| formula | theory | remark | defect segregation energy with respect to bulk RhAl (negative = bound) [eV] |
|---|---|---|---|
| diffusion of the pair of substitutional Cu and a vacancy on Al sites along the Σ5 (310)[001] symmetric tilt grain boundary in CsCl-type RhAl | DFT (PBEsol) | not checked against measurements | -0.37 |